2H-SnS2 [P-3m1], sheet, 1 layer; PBEsol+D3; theoretical band gap 1.53 eV; vs observed: SnS2 (P-3m1): band gap = 2.27 eV (monolayer)
monoclinic Cd3 Hg2 Se2 Te3 [Cm, no. 8], neutral tellurium antisite on the selenium site (next to 4 Cd), 30-atom cell; DFT-PBEsol; theoretical gap between filled and empty levels 0.000 eV
monoclinic C4 Hf2 Nb1 Ti1 [C2/m, no. 12]; DFT-PBEsol; lattice constant a 10.54 Å; lattice constant b 3.177 Å; lattice constant c 5.497 Å; density 9.998 g/cm³; mean distance to the nearest neighbour 2.223 Å; β of the conventional cell 100.0 °
TiSiN2O [Cc]; HSE03; theoretical widest gap near the Fermi level 3.543 eV; theoretical gap between filled and empty levels 3.543 eV
monoclinic Se8 Ta3 V1 [C2/m, no. 12], two-dimensional structure, 2 layers; DFT-r2SCAN; work function 4.99 eV
monoclinic Os1 P4 Ru1 [P21/c, no. 14]; DFT-PBE; bulk modulus 198 GPa
cubic rhodium ditelluride (001) [Pa-3, no. 205], 6.4 Å film; DFT-r2SCAN; mean distance to the nearest neighbour 2.631 Å; distance between the film's outermost nuclei 4.878 Å; shortest distance between two atoms 2.630 Å
VMoCo4 [C2/m]; revPBE; magnetic moment 0.55 μB per atom
monoclinic Al3 As2 Ga1 P1 Sb1 [Pm, no. 6]; PET-OMAD-S (machine-learned potential); volume 23.6 Å³ per atom
triclinic Al5 As6 In2 P1 [P1, no. 1], neutral vacancy on the arsenic sublattice (site 4 of 6), 28-atom cell; DFT-r2SCAN; theoretical gap between filled and empty levels 0.000 eV
InN [F-43m], neutral In vacancy, 32-atom cell, N-rich; DFT-PBE (remark: doubtful: it includes the strain energy of another functional's geometry); formation energy 5.93 eV
rhombohedral C1 Ge1 Pb2 (11-20) [R3m, no. 160], 9.9 Å film; DFT-PBEsol; mean distance to the nearest neighbour 2.271 Å; distance between the film's outermost nuclei 8.573 Å; shortest distance between two atoms 1.886 Å
m-zirconium dioxide (010), 7.8 Å film; DFT-PBEsol; surface energy 2.46 J/m²; vs observed: ZrO2 (monoclinic, P21/c): mean surface energy = 3.4 J/m² (surface enthalpy, anhydrous surface, averaged over facets, calorimetry on nanoparticles)
trigonal Cd1 N1 Sb1 Si1 (11-20) [P3m1, no. 156], 5.9 Å film; DFT-PBEsol; theoretical smallest direct gap 0.952 eV
orthorhombic O4 Ti1 W1 (100) [Imm2, no. 44], 6.0 Å film; revPBE; electron affinity 3.57 eV
monoclinic Cd1 Mg1 O4 Zn2 [Pm, no. 6]; DFT-PBEsol; shear modulus (Hill average) 32.92 GPa; Young's modulus (Hill average) 90.86 GPa
FeB-type titanium monosilicide [Pnma, no. 62]; DFT-PBEsol (remark: doubtful: it includes the strain energy of another functional's geometry); formation energy -0.85 eV per atom; vs observed: formation enthalpy = -39.2 kcal/mol (orthorhombic)
hcp Pd [P63/mmc], (10-10) surface, 14.4 Å film; BLYP (remark: doubtful); density of states within about 0.2 eV of the Fermi level 1.931 states/eV per atom
monoclinic Fe2 Ga1 N1 [P21, no. 4]; DFT-PBEsol; formation energy -0.03 eV per atom
rhombohedral aluminum oxide [R-3, no. 148]; DFT-PBEsol; lattice constant a 4.816 Å; lattice constant c 13.44 Å; density 3.763 g/cm³; mean distance to the nearest neighbour 1.854 Å; shortest distance between two atoms 1.837 Å; vs observed: Al2O3 (phase not stated): density = 3980 kg/m³, or 3.98 g/cm³ (ceramic, 99.5% Al2O3)
trigonal Ga1 In2 Sb3 [P3m1, no. 156]; PBE+D3(BJ) (remark: doubtful); density of states within about 0.2 eV of the Fermi level 0.026 states/eV per atom
trigonal I1 Pd1 Pt1 Sb1 (11-20) [P3m1, no. 156], 6.3 Å film; DFT-PBE (remark: doubtful); density of states within about 0.2 eV of the Fermi level 0.214 states/eV per atom
orthorhombic As3 Ga1 In4 P2 (100) [Imm2, no. 44], 6.4 Å film; PBE+D3; electron affinity 4.54 eV
cubic C3 Hf4 N1 [Pm-3m, no. 221]; DFT-r2SCAN; volume 12.3 Å³ per atom
orthorhombic Cd2 Mg1 S3 [Pmn21, no. 31]; HSE06@PBE; theoretical band gap 2.45 eV
orthorhombic Mo2 O9 W1 [Cmmm, no. 65]; DFT-PBE (remark: doubtful: the cell and its end members may not have kept one structure); energy of mixing from WO3 and MoO3 in the P6/mmm structure 0.961 meV/atom
luzonite-type InGa3P4 [P-43m, no. 215]; GFN1-xTB (tight binding); longitudinal speed of sound in a polycrystal 5.360 km/s; transverse speed of sound in a polycrystal 2.836 km/s; elastic Debye temperature 331.2 K
rhombohedral Cd1 Hg1 (11-20) [R-3m, no. 166], 3.5 Å film; DFT-PBE; work function 3.83 eV
Au1 In2, (110)-cut slab, about 9 Å thick, with Pt for the outermost Au; DFT-PBE; density of states within about 0.2 eV of the Fermi level 0.461 states/eV per atom
monoclinic Ge1 Si3 Sn4 [Cm, no. 8]; DFT-PBE; bulk modulus 50 GPa
BaCaTi2O6 [Pmm2], Sr substituting for Ca, 1 in 4; PET-OMAD-S (machine-learned potential); substitution energy -0.24 eV
rhombohedral C2 Sc1 Ta1 [R-3m, no. 166], neutral vacancy on the tantalum sublattice, 28-atom cell, from the pure elements; DFT-PBE (remark: doubtful: it includes the strain energy of another functional's geometry); formation energy 9.38 eV